ωB97X-D3(BJ) predicts that gaseous SiFClI2⁺ (doublet, cation of: chlorofluorodiiodosilane) has an unpaired spin population on chlorine from Hirshfeld analysis of 0.00 and a Hirshfeld spin population per I atom of 0.50.

ωB97X-D3(BJ) gives gaseous ZrCp(NMe2)⁻ (quartet, anion of: (cyclopentadienyl)(dimethylamido)zirconium) (remark: a ground state's spin is unsure) a Hirshfeld partial charge on zirconium of -0.06 e, a total Hirshfeld charge of the cyclopentadienyl group of -0.54 e, a net charge on the dimethylamino ligand from Hirshfeld population analysis of -0.40 e, an unpaired spin population on zirconium from Hirshfeld analysis of 2.32, an integrated spin density on the cyclopentadienyl moiety (Hirshfeld partitioning) of 0.55 and a Hirshfeld ρ_spin(NMe₂) of 0.13.

CCSD(T)//ωB97X-D3(BJ) predicts that gaseous TeCl (name: tellurium monochloride) has an EA_adiab of 2.33 eV.

optB86b-vdW predicts that a parallel bilayer of WSe2 sliding from AbA BcB to AbA CaC stacking (at -4% biaxial strain, sites lettered from the bottom, anions in capitals) (remark: not checked against measurements; sensitive to the choice of valence shells) has a binding energy between the layers of 25.34 meV/Å², an energy barrier to lateral sliding of the layers of 13.04 meV per unit cell, a sliding energy barrier per unit area of 1.503 meV/Å² and a theoretical shear strength for interlayer slip of 416 MPa.

r2SCAN-D4//ωB97X-D3(BJ) gives the gas-phase dissociation ZrOF → ZrF + O (remark: not checked against measurements; a ground state's spin is unsure) a bond strength (BDE, 0 K) of 7.87 eV.

RPBE//rev-vdW-DF2 gives the surface reaction Al(CH3)3(a) → Al(CH3)2(a) + CH3(a) on Al-terminated θ-CuAl2(001) prefunctionalized with 2.2 acac groups/nm² (1.83 nm² cell, acac: acetylacetonate) (remark: the layer has a lower arrangement that the search missed; the layer rearranges into a higher form than its reference, and a lower one may exist; the barrier may be too low, as DFT didn't follow the whole path; getting through the layer probably has a higher barrier) an ETS relative to the gas-phase reactant of 1.84 eV.

optB88-vdW//rev-vdW-DF2 predicts that the rearrangement of Ti(NH3)Br2* into Ti(HBr)(NH2)Br* on the N/Ti termination of TiN(100) (remark: this method puts whole depositions too far uphill) has a ΔE_rxn (species adsorbed separately) of 1.38 eV.

r2SCAN-D4//PBE0-D3(BJ) predicts that the gas-phase reaction Ga(NiPr2)3 → Ga(NHiPr)(NiPr2)2 + propene (remark: not checked against measurements) has an enthalpy of reaction at 298 K of 42.0 kJ mol⁻¹.